## aqueous cleavage of the Si-O bond of Si(OH)3-OB(OH)3⁻ (a cluster model of borosilicate glass) by water (helped by NH3), 3 further explicit waters, etchant at 1 mol/L, associative path
r2SCAN-D4/SMD//B3LYP-D4 results
remark: this method missed its lab check
Gibbs free energy of association of the separated reactants into the reactant complex at 25 °C: 13.2 kJ mol⁻¹
Gibbs free energy difference ΔG at 25 °C of transition state 1 (Si-O formation accompanied by H transfer) with respect to the sum of the isolated reactants: 49.0 kJ mol⁻¹
free-energy difference at 25 °C (first intermediate, an adduct, minus separated reactants): 50.3 kJ mol⁻¹
ΔG(IM2) relative to isolated reactants (adduct, T = 25 °C): 38.5 kJ mol⁻¹
ΔG‡ for Si-O bond cleavage via TS3 measured from the separated reactants at 25 °C: 45.4 kJ mol⁻¹
Gibbs free energy of the product complex relative to the separated reactants at 25 °C: 4.4 kJ mol⁻¹

## NbAl3 (niobium trialuminide) [I4/mmm, no. 139], nitrogen hopping between interstitial positions, at the highest saddle for diffusion within the (001) plane, N next to 4 Al
r²SCAN results
d_min(N-Al): 1.77 angstrom
shortest distance from N to any Al site of the undistorted host lattice: 1.36 angstrom
jump length λ of the nitrogen atom: 2.72 angstrom

## cleavage of the In–O bond by aqueous F⁻ in the In(OH)2(H2O)-OIn(OH)2(H2O) cluster model of In2O3, 3 further explicit waters, etchant at 1 mol/L, a path on which the metal first binds the new group
ωB97M-V/SMD//B3LYP-D4 results
remark: this method missed its lab check; the metal has fewer neighbors than in many solids, so may react far more easily than its film; the metal may hold too few waters; ωB97M-V's barriers on metals are below measured ones; forms with a further bridge, which can be much lower, were left out
gas-phase electronic energy term in the Gibbs free energy barrier ΔG‡ at 25 °C: 11.5 kJ mol⁻¹
continuum solvation term of the activation Gibbs energy ΔG‡ at 25 °C: 25.3 kJ mol⁻¹
ΔZPE term of the free-energy barrier ΔG‡ at 25 °C: -0.6 kJ mol⁻¹
thermal enthalpy term ΔH‡_therm of the Gibbs energy of activation at 25 °C: -2.6 kJ mol⁻¹
entropy term (-TΔS) of the free energy barrier at 25 °C: 4.7 kJ mol⁻¹

## hydroxylated (0001) surface of α-Al2O3 with OH coverages of 5.1 nm⁻² (terminal) and 5.1 nm⁻² (bridging), surface O atom (bonded to Al, and to Si of the adsorbate; 0.1 Å below the adsorbate-free surface's top heavy atom) beside the adsorbed product of the step O-H* + SiH(NMe2)3 → O-SiH(NMe2)2* + HNMe2, coverage 0.73 per nm²
HSE06 ΔSCF on r2SCAN+rVV10 geometries results
remark: its lab check passed, but had no case like this; the product may have lower forms
EB(O 1s) (adsorbate-free surface E_vac = 0, calibrated to one experimental line): 536.50 eV
O 1s CLS relative to the substrate component: 0.01 eV

## initially bare TiN(100), after adding 8.4 Cl per nm², one impact of a neutral 25 eV Ar atom, incident along the normal, on a line that passes 1.36 Å from Cl 2.2 Å above the top and 1.01 Å from N 0.3 Å below the top, slab at 0 K, at the moment of the greatest force on the projectile
r²SCAN results
remark: not checked against measurements; one trajectory, not a mean
potential energy with respect to the substrate at rest and the projectile at infinite separation: 12.78 eV

## Pca2₁ HfO2 with 12.5% Y on cation sites, compensated by vacancies on 3.12% of O sites, (111) film at +2% biaxial strain, one quasi-random Hf28Y4O62 cell, lowest unconstrained path found for polarization reversal in 32 formula units
HSE06 on r2SCAN+rVV10 geometries results
remark: not checked against measurements
ferroelectric switching energy barrier: 27.6 meV per formula unit

## Si diffusion along the Σ13 (510)[001] symmetric tilt grain boundary in bcc W
GGA-PBEsol results
remark: the same calculation in r2SCAN missed its lab check
migration energy of the substitutional silicon–tungsten vacancy complex along [1-50]: 4.53 eV
Em(Si_i) along [001], interstitial or interstitialcy: 3.49 eV

## S vacancy near the interface of amorphous SiO2 on single-layer MoS2, 1.5 Å into the monolayer MoS2 from interface 1, at a site bonded to 3 Mo
HSE06+D3(BJ) results
remark: one site in one model; a broken-symmetry spin state; this method missed its lab check
(0/-1) charge transition level above the VBM of monolayer MoS2: 1.45 eV
(0/-1) transition level below the conduction band minimum of monolayer MoS2: 0.67 eV
0/-1 trap level above the valence band edge of amorphous SiO2: 4.15 eV
E_CBM(a-SiO2) − ε(0/-1): 3.33 eV

## clean C54 TiSi2(001) surface, surface Ti atom (bonded to 8 Si, and to Cl and Mo of the adsorbate; level with the adsorbate-free surface's top heavy atom) beside intact adsorbed MoOCl4, coverage 0.64 per nm²
r2SCAN on r2SCAN+rVV10 geometries results
remark: the thin slab distorts; the surface is metastable, as it has a lower form; partly dissociated, with a bond stretched by over 18%; at best metastable, as a reacted form is lower
Bader effective charge of titanium in the ground state: 1.37 e
Bader charge of Ti with the core hole (hole charge included): 0.96 e

## Pca2₁ HfO2 with 6.25% Lu on cation sites, compensated by vacancies on 1.56% of O sites, (111) film at 0% biaxial strain, one quasi-random Hf30Lu2O63 cell, single domain, axis 1 the long one and 3 along the polarization as counted from fluorite
r²SCAN results
remark: not checked against measurements
piezoelectric stress coefficient e33: -1.09 C/m2
piezoelectric stress coefficient e31: -1.55 C/m2
piezoelectric stress coefficient e32: -1.32 C/m2
piezoelectric stress coefficient e15: -0.24 C/m2
piezoelectric stress coefficient e24: 0.61 C/m2

## 4H-carborundum, magnesium–gallium complex (Mg_Si–Ga_Si), 4H polytype, charge -1, spin 1, on the hexagonal site of Si and the quasi-cubic site of Si, about C1 symmetry, nucleus: Si with 4 C at 1.81 to 1.89 Å, 1.81 Å from the atom with the most spin
PBEsol on HSE06 geometries results
remark: the ground state is unsure
spin density integrated over the atom's Voronoi cell: 0.011 electrons

## single Ti adatom at a triangular-microfacet step edge (B step) on the (0001) face of Co
transition-state theory on RPBE results
remark: the same calculation in r2SCAN+rVV10 missed its lab check on barriers; the search for paths was incomplete; only a scale, as the barrier is under 3 kT
intralayer hop rate per path on the terrace, 400 °C: 1.7e+11 s⁻¹

## a-InZnO (In:Zn = 5:1), 13 O atoms (those within 4 Å of the defect) at an O vacancy (charge 0; the missing O was bonded to 3 In and 1 Zn; nearest metals In at 2.0 Å, In at 2.2 Å, In at 2.5 Å, Zn at 3.3 Å and In at 3.5 Å)
r²SCAN results
remark: not checked against measurements; a learned potential made the glass; it may ionize in a larger cell
initial-state contribution to the mean oxygen 1s binding-energy shift from the same atoms in the absence of the defect: 0.00 eV

## Ru(0001)-p(2×2)-O (θ = 1/4, hcp sites), C atom (in C13H17HfO; bonded to 3 H and C; 1.7 Å above the adsorbate-free surface's top heavy atom) of reacted Hf(MeCp)2Me(OMe) (split into C13H17HfO (on O) and CH3 (on Ru)), coverage 0.57 per nm²
r2SCAN on r2SCAN+rVV10 geometries results
remark: other products may be lower
Bader effective charge of carbon in the ground state: -0.05 e
Bader charge of C with the core hole (hole charge included): -1.13 e
adsorbate's uptake of Bader electrons in response to core ionisation (overstates the charge transfer): 0.39

## adsorbed CH3CH2OH → adsorbed CH3CH2O + adsorbed H on Ir(111) bearing 2.5 Me-amd ligands per nm², 1.61 nm² cell, Me-amd: N,N'-dimethylacetamidinate
r2SCAN+rVV10//rev-vdW-DF2 results
remark: the same calculation in rev-vdW-DF2 missed its lab check on clean surfaces' barriers; it binds differently on the clean surface; the clean surface's cell may differ in width
change in transition-state energy from the clean surface, with both energies relative to the gas: -0.03 eV

## the reaction CoCp(CO)2* → Co(cyclo[CCHCHCHCH])(CO)2* + H* on Co/Si-terminated CoSi(100) precovered with 6.4 Cl per nm², 1.56 nm² cell
rev-vdW-DF2 results
carbon-hydrogen distance in the activated complex (bond being broken): 1.58 angstrom
imaginary frequency of the transition state (magnitude, rigid slab): 594 cm-1
transition-state net Bader charge of the adsorbate: -0.27 e
ZPE correction to Ea,fwd: -0.17 eV

## amorphous Al2SiO5 network, reaction Si-O + HCl → Si-Cl + H-O of one molecule with one Si-O bond, at one 1.63 Å bond picked as typical, with the attacked Si bonded to 4 O, and the leaving O to 2 Si at an angle of 137° to the bond, before the molecule comes
r2SCAN+rVV10 results
remark: a learned potential made the glass
net Bader charge of the silicon atom under attack: 3.26 e
Bader charge on the leaving O atom: -1.64 e

## monoclinic HfO2 [P21/c], La on Hf's site next to La on Hf's site, charge -1, spin 1/2, about C1 symmetry, nucleus: O with 2 Hf at 2.15 to 2.16 Å and 1 La at 2.54 Å, with the most spin
r2SCAN on HSE06 geometries results
remark: this charge is never the stable one
nuclear quadrupole coupling constant of ¹⁷O: -12.6 MHz
spin density integrated over the atom's Voronoi cell: 0.727 electrons

## AlF3 (aluminum trifluoride), struck Al lattice atom, α-AlF3 structure, bonded to 6 F, 176-atom cell at 0 K, kicked along [0.3 0.7 -1 0.59], 9° from pointing at a bonded neighbour, on a line that passes 0.3 Å from the F atom 1.8 Å ahead
r2SCAN molecular dynamics results
maximum PKA displacement at a recoil energy of 11.9 eV: 0.75 angstrom
maximum PKA displacement at a recoil energy of 17.2 eV: 0.87 angstrom
maximum PKA displacement at a recoil energy of 20.6 eV: 0.95 angstrom
maximum PKA displacement at a recoil energy of 24.8 eV: 1.06 angstrom
maximum PKA displacement at a recoil energy of 29.7 eV: 1.21 angstrom
maximum PKA displacement at a recoil energy of 35.7 eV: 1.50 angstrom

## dissociation CH3CH2OH* → CH2CH2OH* + H* on the Mo(110) surface precovered with 1.1 toluene molecules per nm², 1.75 nm² cell
rev-vdW-DF2 results
remark: this method missed its lab check on clean surfaces' barriers
activation energy from the adsorbed reactant: 0.72 eV
reverse barrier referenced to the products adsorbed separately: 1.26 eV

## (0001)-oriented hexagonal La2O3 with a hydroxylated surface carrying 10.0 OH sites per nm², C atom (in C4H12HfN2; bonded to 3 H and N; one of 4 alike) of the adsorbed product of the step O-H* + O-Hf(NMe2)3* → (O)2Hf(NMe2)2* + HNMe2 (earlier: Hf(NMe2)4 binds at O-H and loses NMe2 as HNMe2), coverage 0.83 per nm²
r2SCAN ΔSCF on r2SCAN+rVV10 geometries results
remark: not checked against measurements; one of several forms of this termination; the surface is metastable, as it has a lower form; the product may have lower forms; a little less sure, as it converged slowly
core-level C 1s binding-energy shift relative to C bonded to 3 H and N in gaseous Hf(NMe2)4, a mean over 8 such atoms: -1.59 eV
ΔEFS for C 1s relative to C bonded to 3 H and N in gaseous Hf(NMe2)4, mean of 8 such atoms: -0.73 eV

## WC (tungsten monocarbide) [P-6m2, no. 187], gold diffusing by the vacancy mechanism, on W's site, paired with a vacancy of W
RPBE on r2SCAN geometries results
remark: not checked against measurements
binding energy of the solute–vacancy pair (positive values mean binding): 1.19 eV

## beta-trisilicon tetranitride, carbon–boron complex (C_Si–B_Si), net spin 1 μB at charge 0 and 0 μB at charge -1, in a metastable form at charge 0
HSE results
remark: the pair isn't bound at some charges
ΔQ (0/-1): 1.10 amu^½ Å
maximum displacement of any atom between the q = 0 and q = -1 geometries: 0.11 angstrom

## amorphous In-Ga oxide (In:Ga = 1:2), O atom (of a hydroxyl; neighbours Ga at 2.00 Å (which has 5 O), In at 2.19 Å (5 O), In at 2.40 Å (6 O); H at 0.986 Å; 0.99 Å from the defect) at interstitial H (charge +1; as a hydroxyl; nearest metals Ga at 2.5 Å, In at 2.6 Å, Ga at 2.6 Å, In at 2.7 Å and In at 2.9 Å), 1 eV broadening, energy scale calibrated to ZnO's measured peak
LAK with a full core hole on r2SCAN geometries results
remark: not checked against measurements; a learned potential made the glass
absolute height of the 1st of 2 peaks in the oxygen K-edge absorption spectrum: 0.83 Mb
σ_abs at O K-edge peak 2 of 2: 1.46 Mb

## amorphous La2Si2O7 network, reaction Si-O + HF → Si-F + H-O of one molecule with one Si-O bond, mean over 2 typical bonds
PBE0-D3(BJ) on r2SCAN+rVV10 geometries results
remark: barely checked against measurements; a learned potential made the glass; probably about 0.2 eV too low, to judge by coupled cluster on molecules; the search is unsure in glasses with a metal; many such bonds gave no path; the molecule may have easier ways to react; at some sites the attacked bond doesn't fully break
ΔE‡ (relative to the separated gas molecule and glass): 0.79 eV

## reaction Si2H6* → SiH3SiH2* + H* on Rh(211) precovered with 1.7 hfac per nm², 1.78 nm² cell, hfac: hexafluoroacetylacetonate
rev-vdW-DF2 results
remark: not checked against measurements; an adsorbed state may be short-lived; only a state on top of the layer, and a chemisorbed one may have been missed; it may split as it lands; the layer rearranges into a higher form than its reference, and a lower one may exist; an adsorbate has partly split; the layer has a lower arrangement that the search missed; the search may have missed a lower arrangement of the layer
reaction energy E_rxn, non-interacting separate adsorbates: -3.03 eV

## O vacancy complexed with 2 H near the Al2O3/As-terminated GaAs(001) heterointerface, 1.8 Å into the amorphous Al2O3 from interface 1, the upper As-terminated (001) face of GaAs against Al2O3
HSE results
remark: one site in one model
total spin magnetization in charge state 0: 0.00 μ_B

## an O vacancy holding one H in amorphous In-Hf oxide (In:Hf = 5:1), mean over sites
DD-PBE0 + transition-state theory with r2SCAN prefactors results
remark: a learned potential made the glass; not checked against measurements; in r2SCAN it would probably ionise first at some sites
base-10 logarithm of the transition-state-theory rate (per second) of the lowest-barrier H hop between metal neighbors, q = +1, 100 °C: -3.7
base-10 logarithm of the transition-state-theory rate (per second) of the lowest-barrier H hop between metal neighbors, q = +1, 250 °C: 1.0
base-10 logarithm of the transition-state-theory rate (per second) of the lowest-barrier H hop between metal neighbors, q = +1, 400 °C: 3.5

## amorphous phase of In-Ga-Zn-O with 2:1:3 cation stoichiometry, O atom (of a hydroxyl; neighbours Ga at 1.91 Å (which has 4 O), Zn at 2.23 Å (5 O), In at 2.30 Å (6 O); H at 1.012 Å; 1.01 Å from the defect) at interstitial H (charge +1; as a hydroxyl; nearest metals Ga at 2.2 Å, Zn at 2.4 Å, Zn at 2.6 Å, Ga at 2.9 Å and In at 2.9 Å)
r2SCAN with a full core hole results
remark: such values missed their lab check; a learned potential made the glass
defect-induced shift of the same atom's O K-edge onset: 1.72 eV
centre-of-gravity shift of the O K-edge absorption spectrum with respect to the same atom in the defect-free cell: 0.82 eV

## amorphous form of Ga2O3, Ga atom (bonded to 4 O at 1.81 to 1.88 Å), defect-free, quenched sample 7
LAK on r2SCAN geometries results
remark: such values missed their lab check; a learned potential made the glass
⁷¹Ga quadrupolar coupling constant C_Q: -20.8 MHz

## Pca2₁ Hf0.5Zr0.5O2 with 6.25% Eu on cation sites, compensated by vacancies on 1.56% of O sites, stress-free, one quasi-random Hf15Zr15Eu2O63 cell, uniform polarization reversal with the polar and spacer layers swapping roles
r²SCAN results
remark: not checked against measurements
ferroelectric switching energy barrier: 48.2 meV per formula unit
ΔE(reversed − initial), same dopant site occupancy: 18.5 meV per formula unit
ferroelectric polarization Ps along c, half of the total reversal 2P_s: 46.0 μC cm⁻²

## amorphous phase of In-Ga-Zn-O with 4:1:1 cation stoichiometry, O atom (neighbours Ga at 1.89 Å (which has 5 O), In at 2.07 Å (5 O), In at 2.24 Å (5 O)), defect-free, quenched sample 5, 1 eV broadening, energy scale calibrated to ZnO's measured peak
LAK with a full core hole on r2SCAN geometries results
remark: such values missed their lab check; a learned potential made the glass
O K-edge onset energy (σ = 0.25 Mb): 531.22 eV
intensity-weighted mean energy of the O K-edge absorption (528–548 eV): 538.33 eV
O K-edge XANES peak energy (peak 1 of 3): 533.1 eV
position of the 2nd of 3 oxygen K-edge absorption peaks: 537.2 eV
hν at O K-edge XAS peak 3 of 3: 544.5 eV